Simulation summary

Crystal, System, Functional, Remark, ²H C_Q [MHz], Quadrupole asymmetry parameter η
amorphous oxide of Ga and Zn in the atomic ratio 1:1, "H atom (neighbours Ga at 1.59 Å (which has 2 O), Ga at 1.86 Å (4 O); nearest O at 2.41 and 2.47 Å) at an O vacancy with one H 2.4 Å away (charge -1; as H on metal; the missing O was bonded to 1 Ga and 2 Zn; the metals nearest to the vacant site are Ga at 1.4 Å, Zn at 1.6 Å, Zn at 1.7 Å, Ga at 3.3 Å and Ga at 3.4 Å)", LAK on r²SCAN geometries, "such values missed their lab check, which had only other elements; a learned potential made the glass; metals trap two of the electrons", 0.081, 0.29
amorphous oxide of In and Ga in the atomic ratio 2:1, "H atom (of a hydroxyl; nearest O at 0.969 and 2.30 Å; its O has In at 2.03 Å (which has 4 O), In at 2.17 Å (6 O)) at interstitial H (charge +1; as a hydroxyl; nearest metals In at 2.4 Å, In at 2.4 Å, In at 3.0 Å, Ga at 3.1 Å and Ga at 3.1 Å)", LAK on r²SCAN geometries, "such values missed their lab check, which had only other elements; a learned potential made the glass", 0.285, 0.10
InGaZnO4 in the amorphous state, "H atom (of a hydroxyl; nearest O at 0.983 and 1.73 Å; its O has In at 2.15 Å (which has 5 O), In at 2.20 Å (6 O)) at an O vacancy holding two H (charge 0; as one H on metal and a hydroxyl; the missing O was bonded to 3 In; nearest metals In at 2.0 Å, In at 2.2 Å, In at 2.3 Å, Zn at 3.0 Å and In at 3.2 Å)", r2SCAN, "such values missed their lab check, which had only other elements; a learned potential made the glass; includes a lasting rearrangement of the glass", 0.230, 0.06
"amorphous multicomponent oxide with In, Ga and Zn cations in a mole ratio of 4:1:1", "H atom (neighbours In at 1.77 Å (which has 5 O); nearest O at 2.64 and 2.72 Å) at an O vacancy holding one H (charge -1; as H on metal; the missing O was bonded to 2 In, 1 Ga and 1 Zn; nearest metals Zn at 2.0 Å, In at 2.2 Å, In at 2.3 Å, Ga at 2.5 Å and Ga at 3.3 Å)", r2SCAN, "such values missed their lab check, which had only other elements; a learned potential made the glass; it may ionize in a larger cell; metals trap two of the electrons, and in HSE06 such forms are almost never as stable as charge +1", 0.056, 0.01
amorphous oxide of Ga and Zn in the atomic ratio 2:1, "H atom (neighbours Ga at 1.59 Å (which has 3 O), Zn at 1.92 Å (4 O); nearest O at 2.52 and 2.72 Å) at an O vacancy holding two H (charge +2; as one H on metal and a hydroxyl; the missing O was bonded to 2 Ga and 1 Zn; nearest metals Ga at 1.7 Å, Zn at 2.0 Å, Ga at 2.5 Å, Zn at 2.9 Å and Ga at 3.1 Å)", HSE06 on r²SCAN geometries, "such values missed their lab check, which had only other elements; a learned potential made the glass; includes a lasting rearrangement of the glass", 0.074, 0.28
amorphous In-Zn oxide (In:Zn = 1:2), "H atom (neighbours Zn at 1.60 Å (which has 3 O), In at 1.82 Å (5 O); nearest O at 2.37 and 2.43 Å) at interstitial H (charge -1; as H on metal; nearest metals Zn at 1.6 Å, In at 1.8 Å, Zn at 2.4 Å, Zn at 2.9 Å and Zn at 3.1 Å)", HSE06 on r²SCAN geometries, "such values missed their lab check, which had only other elements; a learned potential made the glass; usually not the lowest form at this charge", 0.102, 0.11
amorphous oxide of In and Zn in the atomic ratio 2:1, "H atom (of a hydroxyl; nearest O at 1.027 and 1.55 Å; its O has In at 2.20 Å (which has 5 O), In at 2.32 Å (6 O), In at 2.41 Å (6 O)) at an O vacancy holding two H (charge +2; as one H on metal and a hydroxyl; the missing O was bonded to 2 In and 2 Zn; nearest metals Zn at 2.2 Å, In at 2.2 Å, Zn at 2.3 Å, In at 2.6 Å and In at 2.9 Å)", HSE06 on r²SCAN geometries, "such values missed their lab check, which had only other elements; a learned potential made the glass; includes a lasting rearrangement of the glass", 0.139, 0.10